Relaxed structures from a DFT study of Mg on Zn's site at the S core of the 30° Shockley partial in ZnS (F-43m)

They can include metastable forms and reference structures, such as a clean host or a free molecule. Learned potentials proposed many of the starting structures, and made any amorphous part.

The defect in the dipole's cell (MgS288Zn287, charge +1, net moment 1 μB), relaxed in r2SCAN:
576
Lattice="20.4859 -18.6917 0.9476 19.2474 18.6917 -1.1336 0 0 15.2456" pbc="T T T"
Zn 12.671 9.681 -0.458
Zn 25.902 9.761 -0.533
S 12.691 12.038 -0.46
S 25.896 12.07 -0.497
S 21.557 5.833 -0.362
Zn 17.118 6.584 -0.36
Zn 23.735 6.636 -0.424
S 17.103 8.923 -0.397
S 23.714 8.955 -0.445
Zn 19.303 9.709 -0.395
S 19.313 12.043 -0.379
Zn 14.91 12.799 -0.389
Zn 21.515 12.84 -0.411
Zn 21.619 3.507 -0.274
S 21.548 15.17 -0.347
Zn 17.179 15.935 -0.304
S 17.446 -0.399 -0.058
S 24.025 -0.403 -0.067
Zn 19.615 0.388 -0.081
Zn 26.154 0.44 -0.1
Zn 13.011 0.327 -0.045
S 22.007 -3.502 0.1
Zn 17.567 -2.726 0.1
Zn 24.2 -2.741 0.12
S 15.391 -3.513 0.177
S 28.749 -3.446 0.221
Zn 28.737 -5.833 0.31
Zn 11.021 -2.738 0.34
S 13.264 -6.644 0.37
Zn 8.847 -5.833 0.538
Zn 30.989 -2.779 0.539
S 8.831 -3.535 0.6
S 35.441 -3.546 0.625
Zn 4.508 -2.717 0.725
S 4.59 -0.388 0.838
S 31.179 -0.401 0.806
S 37.773 -0.415 0.758
Zn 35.606 0.381 0.801
Zn 2.429 0.404 0.904
S 35.745 2.71 0.982
Zn 4.809 3.515 1.085
Zn 31.47 3.605 1.112
S 31.448 5.9 1.181
Zn 7.123 6.602 1.244
Zn 29.256 0.629 1.32
S 29.255 2.874 1.348
S 9.475 2.624 1.388
S 11.587 5.8 1.421
Zn 27.022 6.69 1.353
S 27.013 8.993 1.364
Zn 24.807 12.86 1.417
Zn 11.657 3.443 1.491
S 24.855 5.857 1.48
Zn 13.793 6.571 1.498
Zn 20.438 6.61 1.542
S 13.786 8.921 1.457
S 20.415 8.939 1.51
Zn 15.994 9.692 1.506
Zn 22.608 9.736 1.466
S 16.011 12.035 1.517
S 22.609 12.061 1.489
Zn 18.221 12.819 1.531
Zn 9.765 0.277 1.644
S 16.129 2.714 1.615
S 22.737 2.717 1.641
Zn 18.315 3.492 1.639
Zn 24.887 3.543 1.559
S 18.248 5.825 1.553
S 18.265 15.157 1.594
Zn 20.477 15.961 1.57
S 20.727 -0.399 1.843
S 27.327 -0.385 1.832
Zn 16.323 0.387 1.83
Zn 22.892 0.394 1.821
S 14.166 -0.403 1.887
S 23.069 -15.95 2.028
S 18.684 -3.504 2.015
S 25.358 -3.489 2.043
Zn 20.87 -2.731 1.993
Zn 18.707 -15.176 2.058
S 18.765 -12.845 2.128
S 25.377 -12.831 2.116
Zn 20.973 -12.056 2.101
S 20.989 -9.719 2.122
Zn 23.195 -8.946 2.127
S 23.188 -6.602 2.094
Zn 18.746 -5.834 2.096
Zn 25.391 -5.844 2.131
Zn 27.566 -2.754 2.09
Zn 14.266 -2.723 2.073
Zn 14.41 -12.031 2.214
S 27.623 -9.732 2.196
Zn 16.586 -8.935 2.17
S 16.554 -6.611 2.156
S 29.85 -6.61 2.234
S 12.112 -3.552 2.239
S 14.388 -9.719 2.258
Zn 29.838 -8.981 2.284
Zn 12.148 -5.855 2.273
Zn 9.969 -8.931 2.384
S 9.95 -6.625 2.428
Zn 32.075 -5.884 2.389
S 32.111 -3.521 2.448
Zn 34.352 -2.773 2.533
Zn 7.774 -2.715 2.527
S 5.574 -3.513 2.621
S 34.483 -0.425 2.695
Zn 5.699 0.44 2.723
Zn 32.354 0.427 2.734
Zn 38.888 0.39 2.67
S 1.33 -0.393 2.811
S 7.824 -0.403 2.754
Zn 34.697 3.524 2.896
S 32.483 2.737 3
S 5.953 2.765 2.986
Zn 8.222 3.486 3.139
Zn 30.351 6.685 3.1
S 8.226 5.836 3.171
S 28.145 5.929 3.247
Zn 28.119 3.642 3.265
Zn 10.454 6.564 3.307
S 10.459 8.93 3.259
Zn 25.902 9.763 3.279
S 25.896 12.076 3.315
S 12.809 2.704 3.441
S 14.924 5.82 3.42
Zn 23.735 6.638 3.388
S 17.107 8.929 3.416
S 23.715 8.957 3.367
Zn 12.673 9.685 3.355
Zn 19.307 9.714 3.417
S 12.693 12.041 3.353
S 19.318 12.048 3.433
Zn 14.912 12.801 3.423
Zn 21.521 12.846 3.402
S 26.009 2.746 3.468
Zn 14.999 3.482 3.509
Zn 21.615 3.506 3.538
S 21.556 5.833 3.451
Zn 17.124 6.592 3.454
S 21.559 15.178 3.466
Zn 17.18 15.936 3.506
S 19.441 2.713 3.56
S 24.025 -0.403 3.74
Zn 19.599 0.386 3.733
Zn 26.153 0.441 3.708
S 10.921 -0.442 3.774
S 17.425 -0.397 3.761
Zn 13.043 0.388 3.772
Zn 21.99 -15.169 3.936
S 22.008 -3.503 3.907
Zn 17.557 -2.725 3.912
Zn 24.201 -2.742 3.929
S 19.778 -15.966 3.958
S 22.064 -12.831 4.003
Zn 17.685 -12.054 4.039
Zn 24.28 -12.057 4.019
S 24.304 -9.71 4.037
Zn 19.886 -8.945 4.028
S 19.865 -6.611 4
S 26.525 -6.59 4.048
Zn 22.062 -5.842 3.993
S 15.376 -3.505 3.99
S 28.75 -3.445 4.033
S 15.48 -12.847 4.105
S 17.685 -9.726 4.066
Zn 26.517 -8.949 4.089
Zn 15.439 -5.828 4.061
Zn 28.738 -5.831 4.122
Zn 10.998 -2.72 4.129
Zn 13.282 -8.929 4.169
S 13.25 -6.615 4.182
S 11.08 -9.702 4.277
Zn 8.851 -5.848 4.349
S 8.835 -3.539 4.42
S 35.442 -3.544 4.436
Zn 30.99 -2.778 4.351
Zn 4.518 -2.701 4.538
S 31.178 -0.4 4.617
S 37.774 -0.414 4.565
Zn 35.607 0.383 4.611
S 4.62 -0.365 4.653
Zn 2.442 0.408 4.721
Zn 8.976 0.384 4.711
S 35.745 2.712 4.792
Zn 4.835 3.521 4.891
Zn 31.469 3.604 4.921
S 31.447 5.899 4.989
Zn 29.254 0.628 5.129
S 9.314 2.699 5.063
Zn 7.112 6.618 5.062
S 29.254 2.873 5.158
S 11.561 5.768 5.234
Zn 27.023 6.691 5.164
S 27.015 8.995 5.174
Zn 24.807 12.865 5.232
Zn 11.571 3.396 5.278
S 24.856 5.858 5.29
Zn 13.771 6.552 5.312
S 13.778 8.907 5.269
S 20.414 8.938 5.322
Zn 15.986 9.684 5.318
Zn 22.607 9.737 5.278
S 16.008 12.03 5.329
S 22.611 12.063 5.301
Zn 18.218 12.816 5.342
S 16.126 2.705 5.438
Zn 24.888 3.544 5.369
S 18.244 5.82 5.367
Zn 20.435 6.608 5.355
S 18.263 15.155 5.404
Zn 20.475 15.96 5.38
S 22.739 2.717 5.451
Zn 18.314 3.486 5.457
S 20.734 -0.403 5.643
S 27.325 -0.385 5.642
Zn 22.897 0.394 5.628
S 14.109 -0.404 5.726
Zn 16.29 0.376 5.653
S 23.092 -15.946 5.831
S 18.687 -3.509 5.817
Zn 20.873 -2.734 5.8
Zn 18.707 -15.175 5.869
S 18.764 -12.843 5.938
S 25.377 -12.827 5.928
Zn 20.973 -12.054 5.912
S 20.989 -9.718 5.933
Zn 23.195 -8.946 5.94
S 23.187 -6.602 5.905
Zn 18.749 -5.838 5.902
Zn 25.391 -5.844 5.943
S 25.358 -3.489 5.854
Zn 27.566 -2.754 5.901
Zn 14.256 -2.729 5.893
Zn 14.411 -12.037 6.018
S 27.621 -9.72 6.007
Zn 16.589 -8.94 5.975
S 16.557 -6.617 5.956
S 29.85 -6.606 6.046
S 14.392 -9.726 6.053
Zn 29.838 -8.976 6.099
Zn 12.137 -5.818 6.089
S 12.073 -3.496 6.068
Zn 9.973 -8.932 6.197
S 9.951 -6.623 6.243
Zn 32.075 -5.883 6.201
S 32.111 -3.52 6.259
Zn 34.352 -2.772 6.344
S 5.582 -3.503 6.435
Zn 7.793 -2.737 6.358
S 34.482 -0.424 6.504
Zn 32.353 0.427 6.544
Zn 38.884 0.392 6.477
S 1.325 -0.393 6.612
S 7.885 -0.407 6.565
Zn 5.716 0.413 6.577
Zn 34.695 3.525 6.706
S 5.928 2.746 6.806
S 32.481 2.736 6.811
Zn 8.167 3.501 6.92
Zn 30.35 6.676 6.91
S 8.212 5.845 6.979
Zn 28.119 3.638 7.076
S 28.143 5.924 7.058
Zn 10.445 6.559 7.122
S 10.456 8.924 7.071
Zn 25.899 9.756 7.09
S 25.89 12.067 7.128
S 12.748 2.656 7.23
S 14.905 5.795 7.231
Zn 23.734 6.635 7.199
S 17.098 8.917 7.226
S 23.712 8.954 7.178
Zn 12.669 9.681 7.167
Zn 19.299 9.706 7.228
S 12.691 12.037 7.164
S 19.312 12.042 7.245
Zn 14.91 12.798 7.234
Zn 21.514 12.84 7.215
S 26.009 2.744 7.279
Zn 14.954 3.451 7.315
Zn 21.62 3.506 7.349
S 21.556 5.831 7.262
Zn 17.107 6.577 7.264
S 21.55 15.172 7.276
Zn 17.177 15.935 7.315
S 19.448 2.711 7.371
S 17.449 -0.407 7.549
Zn 19.617 0.384 7.533
Zn 26.153 0.439 7.519
S 24.025 -0.404 7.55
Zn 13.002 0.352 7.643
Zn 22 -15.169 7.741
S 22.007 -3.504 7.717
Zn 17.565 -2.734 7.715
Zn 24.2 -2.743 7.741
S 19.783 -15.964 7.766
S 22.064 -12.831 7.814
Zn 17.683 -12.053 7.85
Zn 24.279 -12.057 7.835
Zn 19.884 -8.945 7.839
S 19.863 -6.611 7.811
Zn 22.061 -5.843 7.804
S 15.389 -3.524 7.784
S 28.75 -3.445 7.845
S 15.478 -12.847 7.914
S 17.683 -9.726 7.877
S 24.304 -9.711 7.85
Zn 26.516 -8.949 7.907
S 26.524 -6.59 7.862
Zn 15.445 -5.845 7.865
Zn 28.737 -5.831 7.935
Zn 13.287 -8.955 7.964
S 13.261 -6.645 7.961
S 11.08 -9.713 8.087
Zn 11.024 -2.814 8.056
Zn 8.847 -5.87 8.17
S 8.833 -3.563 8.247
S 35.44 -3.547 8.247
Zn 30.99 -2.778 8.163
Zn 4.508 -2.712 8.358
S 11.025 -0.552 8.388
S 31.179 -0.401 8.429
S 37.769 -0.414 8.371
Zn 35.603 0.383 8.42
S 4.593 -0.378 8.463
Zn 2.422 0.408 8.528
Zn 8.956 0.405 8.495
S 35.743 2.712 8.602
Zn 4.825 3.515 8.718
Zn 31.469 3.601 8.734
S 9.295 2.711 8.815
S 31.446 5.895 8.801
Zn 29.254 0.626 8.941
Zn 7.111 6.607 8.888
S 29.254 2.87 8.97
S 11.557 5.758 9.043
Zn 27.02 6.681 8.975
S 27.009 8.983 8.985
Zn 24.802 12.854 9.047
Zn 11.56 3.383 9.088
S 24.853 5.853 9.101
Zn 13.765 6.545 9.124
S 13.774 8.9 9.079
S 20.41 8.935 9.133
Zn 15.982 9.679 9.129
Zn 22.603 9.732 9.09
S 16.004 12.025 9.139
S 22.604 12.056 9.113
S 16.131 2.701 9.233
Zn 24.888 3.54 9.181
S 18.242 5.821 9.176
Zn 20.433 6.607 9.164
Zn 18.213 12.813 9.154
S 18.255 15.151 9.215
Zn 20.466 15.957 9.191
S 22.739 2.715 9.263
Zn 18.315 3.49 9.261
Zn 22.899 0.392 9.44
S 14.236 -0.435 9.517
S 20.735 -0.402 9.455
S 27.324 -0.387 9.454
Zn 16.373 0.378 9.458
S 23.082 -15.948 9.645
S 18.688 -3.509 9.628
Zn 20.873 -2.733 9.611
Zn 18.705 -15.174 9.675
S 18.763 -12.842 9.749
S 25.374 -12.832 9.742
Zn 20.971 -12.054 9.723
S 20.987 -9.717 9.745
S 23.186 -6.603 9.718
Zn 18.747 -5.839 9.714
S 25.356 -3.49 9.666
Zn 14.294 -2.757 9.706
Zn 27.565 -2.755 9.713
Zn 14.41 -12.041 9.83
S 27.62 -9.728 9.823
Zn 16.586 -8.943 9.788
Zn 23.194 -8.947 9.753
S 16.556 -6.621 9.77
Zn 25.39 -5.846 9.758
S 14.389 -9.73 9.865
Zn 29.837 -8.982 9.913
S 29.849 -6.611 9.858
Zn 12.171 -5.941 9.903
S 12.165 -3.652 9.892
Zn 9.967 -8.955 10.01
Zn 32.074 -5.886 10.013
S 9.955 -6.652 10.055
S 32.11 -3.522 10.071
S 5.571 -3.519 10.247
Zn 34.352 -2.774 10.155
Zn 7.775 -2.723 10.173
S 7.808 -0.404 10.323
S 34.483 -0.425 10.316
Zn 38.871 0.391 10.286
S 1.308 -0.396 10.419
Zn 5.669 0.407 10.402
Zn 32.353 0.426 10.357
Zn 34.696 3.524 10.518
S 5.923 2.74 10.623
S 32.481 2.735 10.623
Zn 8.183 3.458 10.727
Zn 30.349 6.671 10.724
S 8.216 5.815 10.796
Zn 28.119 3.635 10.889
S 28.142 5.921 10.87
Zn 10.444 6.545 10.936
S 10.454 8.914 10.882
Zn 25.899 9.753 10.902
S 25.892 12.062 10.938
S 12.783 2.656 11.019
S 14.91 5.8 11.039
Zn 23.734 6.633 11.01
S 17.097 8.918 11.038
S 23.711 8.951 10.989
Zn 12.667 9.676 10.978
Zn 19.298 9.705 11.04
S 12.689 12.033 10.975
Zn 14.908 12.796 11.045
Zn 21.509 12.835 11.026
S 26.008 2.743 11.092
Zn 14.974 3.458 11.115
S 21.555 5.831 11.072
Zn 17.111 6.58 11.075
S 19.308 12.039 11.056
S 21.537 15.164 11.087
Zn 17.176 15.934 11.128
S 19.447 2.713 11.18
Zn 21.62 3.507 11.16
Zn 26.153 0.438 11.332
S 17.47 -0.405 11.381
S 24.024 -0.404 11.364
Zn 13.086 0.346 11.384
Zn 19.632 0.388 11.355
Zn 21.984 -15.167 11.549
S 22.006 -3.503 11.53
Zn 17.579 -2.732 11.534
S 11.008 -0.592 11.467
S 19.771 -15.965 11.575
S 22.061 -12.83 11.625
S 19.861 -6.611 11.624
Zn 22.059 -5.842 11.616
S 15.409 -3.53 11.613
Zn 24.199 -2.742 11.553
S 15.477 -12.847 11.728
Zn 17.682 -12.054 11.662
Zn 24.28 -12.06 11.65
S 17.681 -9.726 11.691
S 24.303 -9.713 11.663
Zn 26.518 -8.958 11.724
Zn 19.882 -8.945 11.651
S 26.524 -6.596 11.675
Zn 15.45 -5.85 11.685
Zn 28.735 -5.833 11.747
S 28.749 -3.447 11.656
Zn 13.292 -8.979 11.792
S 13.277 -6.675 11.806
Zn 11.046 -2.854 11.79
S 11.08 -9.719 11.903
Zn 8.848 -5.866 11.974
S 8.842 -3.566 12.041
Zn 30.989 -2.779 11.974
S 35.438 -3.548 12.059
Zn 4.496 -2.725 12.167
S 31.179 -0.402 12.241
S 37.77 -0.415 12.187
Zn 35.604 0.382 12.234
S 4.545 -0.397 12.267
Zn 9.007 0.3 12.281
Zn 2.396 0.408 12.34
S 35.742 2.712 12.415
Zn 4.805 3.508 12.524
Zn 31.469 3.6 12.547
S 9.374 2.626 12.564
S 31.447 5.894 12.616
Zn 7.126 6.579 12.715
Zn 29.254 0.625 12.755
S 29.254 2.87 12.783
Zn 27.022 6.685 12.787
S 27.012 8.987 12.797
Zn 11.598 3.366 12.888
S 11.565 5.75 12.853
S 24.854 5.855 12.913
Zn 13.768 6.545 12.935
S 13.776 8.901 12.89
S 20.411 8.935 12.944
Zn 15.983 9.681 12.941
Zn 22.604 9.731 12.901
S 22.605 12.054 12.923
Zn 24.803 12.858 12.855
S 16.129 2.706 13.045
Zn 24.889 3.542 12.993
S 18.245 5.821 12.986
Zn 20.435 6.607 12.976
S 16.005 12.026 12.951
Zn 18.214 12.813 12.966
S 18.256 15.152 13.028
Zn 20.468 15.956 13.004
S 22.739 2.717 13.075
Zn 18.314 3.489 13.072
S 14.186 -0.419 13.315
S 20.74 -0.401 13.277
S 27.324 -0.387 13.267
Zn 16.338 0.381 13.262
Zn 22.902 0.394 13.256
S 23.061 -15.949 13.449
Zn 20.877 -2.732 13.427
Zn 18.704 -15.174 13.491
Zn 20.971 -12.055 13.535
S 23.184 -6.602 13.529
Zn 18.749 -5.838 13.53
S 18.693 -3.508 13.45
S 25.355 -3.49 13.477
Zn 27.564 -2.755 13.525
Zn 14.28 -2.741 13.504
S 18.762 -12.843 13.562
S 25.376 -12.838 13.555
Zn 14.412 -12.045 13.648
S 20.985 -9.718 13.557
S 27.623 -9.747 13.635
Zn 16.588 -8.942 13.605
Zn 23.192 -8.946 13.564
S 16.559 -6.62 13.592
Zn 25.389 -5.845 13.567
S 14.393 -9.736 13.692
Zn 29.835 -8.986 13.722
S 29.848 -6.614 13.668
Zn 12.158 -5.894 13.709
S 12.139 -3.597 13.686
Zn 9.969 -8.941 13.821
Zn 32.073 -5.887 13.823
S 9.952 -6.637 13.868
S 32.11 -3.523 13.882
Zn 34.352 -2.774 13.967
Zn 7.769 -2.672 13.951
S 5.571 -3.522 14.053
S 7.847 -0.408 14.11
S 34.483 -0.425 14.129
Zn 38.874 0.391 14.104
S 1.311 -0.397 14.244
Zn 5.721 0.348 14.159
Zn 32.354 0.426 14.169
Zn 34.697 3.524 14.333
S 5.851 2.694 14.425
S 32.482 2.736 14.436
Zn 30.35 6.679 14.535
Mg 8.23 3.275 14.603
S 8.237 5.784 14.621
Zn 28.119 3.639 14.7
S 28.143 5.925 14.682
Zn 10.447 6.552 14.739
S 10.459 8.92 14.691
S 14.919 5.807 14.85
S 12.782 2.671 14.851
S 26.009 2.745 14.904
Zn 14.969 3.462 14.928
S 19.446 2.714 14.992
S 10.928 -0.521 15.139
S 19.774 -15.966 15.39
Zn 21.991 -15.171 15.367
S 22.062 -12.832 15.437
S 19.863 -6.61 15.439
Zn 22.06 -5.841 15.429
S 15.479 -12.847 15.545
Zn 17.683 -12.053 15.476
Zn 24.278 -12.059 15.456
S 17.683 -9.726 15.506
S 24.303 -9.712 15.471
Zn 26.518 -8.955 15.526
Zn 19.884 -8.944 15.464
S 26.525 -6.595 15.483
Zn 15.444 -5.835 15.496
Zn 13.287 -8.952 15.604
S 11.08 -9.71 15.714
